{"compound": "gas-phase reaction Si(nPr)4 → SiH(nPr)3 + propene", "method": "ωB97M(2)//PBE0-D3(BJ)", "remark": "not checked against measurements", "ΔH‡_298K for a single step [kJ mol⁻¹]": 348.2}
{"compound": "reaction Ni(acac)2(g) + 2 SiH3CH3(g) → NiSi2(s) + 2 CH3C(O)CHCCH2(g) + 2 HCHO(g) + 5 H2(g)", "system": "acac: acetylacetonate", "method": "r2SCAN+rVV10//rev-vdW-DF2", "remark": "this method missed its lab check, putting depositions too far uphill", "reaction energy (electronic) [eV]": 7.09, "ΔG_rxn (200 °C, each gas at 1 bar) [eV]": 2.23, "ΔG_rxn (300 °C, each gas at 1 bar) [eV]": 1.39, "ΔG_rxn (400 °C, each gas at 1 bar) [eV]": 0.54}
{"compound": "gas-phase dissociation SiF3(NMe2) → SiF2(NMe2) + F", "method": "PBE0-D3(BJ)//ωB97X-D3(BJ)", "remark": "not checked against measurements", "D_0 [eV]": 6.70}
{"compound": "t-phase ZrO2 (P42/nmc) doped with 6.25% La (cation-site basis) and 3.12% H (anion-site basis)", "system": "stress-free, one quasi-random Zr30La2O62H2 cell", "method": "DFT (r2SCAN)", "remark": "the same calculation in r2SCAN+rVV10 missed its lab check", "one third of the trace of the static dielectric tensor at fixed strain": 62.4, "smallest principal value of ε_r^S (static)": 20.5, "intermediate principal low-frequency dielectric constant at constant strain, ionic plus electronic": 75.0, "ε_max^S (static, largest principal value)": 91.6}
{"compound": "gas-phase dissociation iPrNH2 → CH3CHNH2 + CH3", "system": "parent molecule: isopropylamine", "method": "PBE0-D3(BJ)//ωB97X-D3(BJ)", "remark": "not checked against measurements", "D_0 [eV]": 3.33}
{"compound": "non-polar orthorhombic (Pbcn) HfO2 with Fe on 18.8% of the cation sites and compensating vacancies on 4.69% of the O sites", "system": "stress-free, one quasi-random Hf26Fe6O61 cell", "method": "DFT (r2SCAN)", "remark": "not checked against measurements", "E − E_Pca2_1 [meV per formula unit]": 5.6}
{"compound": "second intermediate in the aqueous cleavage of the Ge-H bond of Ge(SiH3)F2-H (a cluster model of SiGe) by HF2⁻", "system": "3 further explicit waters, etchant at 1 mol/L, associative path; at this point: adduct", "method": "ωB97M-V/SMD//B3LYP-D4", "Wiberg index of the scissile Ge–H bond to the leaving group": 0.86, "IAO atomic charge at the Ge centre [e]": 1.15, "IAO atomic charge on the departing H atom [e]": -0.16}
{"compound": "hydroxyl-terminated α-Al2O3(0001) at a bridging OH coverage of 15.3 nm⁻²", "system": "N atom (in C6H6N; bonded to H and C, and to 2 Al of the surface; donating 2 H bonds to O) of the adsorbed product of the step OH* + aniline → NHPh* + H2O, coverage 0.73 per nm²", "method": "r2SCAN+rVV10", "remark": "the product may have lower forms", "d_N-H [Å]": 1.02, "d_N-C [Å]": 1.40, "shortest N–Al_surf bond distance [Å]": 1.92, "longest N–Al bond length to the surface [Å]": 2.10, "shortest donated H···O hydrogen-bond length [Å]": 2.07, "z − z(top heavy atom of the adsorbate-free surface) [Å]": 0.2}